Within r2SCAN, a V<sub>Sb</sub><sup>0</sup> center in CaSb (space group P6<sub>3</sub>/mmc, hexagonal) (32-atom supercell) is found to have an average outward relaxation of the first-neighbor shell around the defect of 0.125 Å and a maximum host-atom displacement of 0.197 Å. a (11-20)-oriented AsGa<sub>4</sub>InSb<sub>4</sub> surface (space group R3m, rhombohedral) (4.3 Å thick film) was studied in BEEF-vdW (remark: doubtful: it includes the strain energy of another functional's geometry), where its γ<sub>surf</sub> equals 0.3 J m⁻². Co<sub>3</sub>Fe<sub>2</sub> (space group P-6m2, hexagonal) was studied in r2SCAN, where its density of states N(E) averaged over approximately E<sub>F</sub> ± 0.4 eV equals 0.918 states/eV per atom, its spin polarisation near the Fermi level equals -72.60 % and its maximum spin magnetic moment on a single atom equals 2.718 Bohr magnetons. Bi substituting for Sb in MgCuSb (space group Cmc21) (1 in 8) was studied in PBEsol, where its density of states N(E) averaged over approximately E<sub>F</sub> ± 0.4 eV equals 0.174 states/eV per atom. Within r2SCAN, a Ta<sub>Y</sub> center in PTeY<sub>2</sub> (space group P6<sub>3</sub>/mmc, hexagonal) (1-in-16 replacement) is found to have a density of states N(E) averaged over approximately E<sub>F</sub> ± 0.4 eV of 0.356 states/eV per atom. Within HSE06, a B<sub>C</sub> center in CHf<sub>2</sub>Ru<sub>6</sub> (space group Fm-3m, cubic) (1-in-4 replacement) is found to have a substitution energy of -0.4 eV. NiPt<sub>3</sub>S<sub>4</sub> (space group Fmmm, orthorhombic) was studied in TASK (remark: doubtful: the gap is so narrow that the bands may be inverted), where its directionally averaged hole effective mass (harmonic mean) equals 0.440 m₀. Within BEEF-vdW, the (10-10) surface of Zr6ZnSb2 (space group P-62m) (19.8 Å film) is found to have a calculated E<sub>g</sub> of 0.0 eV. Pt<sub>2</sub>ScSi<sub>2</sub> (space group P4/nmm, tetragonal) was studied in PBEsol, where its C33 equals 270.8 GPa, its C44 equals 58.20 GPa, its polycrystalline Poisson's ratio ν (Hill average) equals 0.354, its longitudinal wave speed c<sub>L</sub> in a polycrystal equals 4.955 km s⁻¹, its transverse acoustic velocity v<sub>T</sub> in polycrystalline form equals 2.353 km s⁻¹ and its θ<sub>D</sub>^el equals 313.1 K. Within HSE06, Cu substituting for Rh in Rh2Pd13 (space group P-1) (1 in 4) is found to have a density of states N(E) averaged over approximately E<sub>F</sub> ± 0.4 eV of 0.617 states/eV per atom and a spin polarisation near the Fermi level of -68.80 %. A V<sub>Ga</sub><sup>0</sup> center (site 2 of 2) in As<sub>7</sub>Ga<sub>6</sub>In (space group R3, rhombohedral) (relative to the pure elements, supercell of 28 atoms) was studied in r2SCAN (remark: doubtful), where its energy of formation equals 3.8 eV. A Pd<sub>Zn</sub> center in chalcopyrite-type P<sub>2</sub>SnZn (1-in-8 replacement) was studied in PBEsol (remark: doubtful), where its substitution energy equals 0.7 eV. Sb substituting for Sn (next to 3 Ni and 3 Pd) in PdAuNiSn2 (space group P3m1) (1 in 12) was studied in r2SCAN+SOC (remark: doubtful: it includes the strain energy of another functional's geometry), where its substitution energy equals 0.4 eV. ZrMnPt2 (space group I4/mmm) was studied in PBEsol, where its B<sub>0</sub> equals 193 GPa. A V<sub>Y</sub><sup>0</sup> center in InOY<sub>2</sub>Zr (space group P4/mmm, tetragonal) (relative to the pure elements, supercell of 30 atoms) was studied in PET-OMat-S (machine-learned potential), where its energy of formation equals 1.4 eV. Within r2SCAN, a (110)-oriented RuSnTiV surface (space group F-43m, cubic) (8.9 Å thick film) is found to have a vacuum work function of 4.3 eV.